Calculated properties

## PtMn [P4/mmm], at 10 GPa, started as P4/mmm
DFT (PBEsol) results
remark: doubtful
enthalpy relative to the CsCl-type phase: -16.51 meV per atom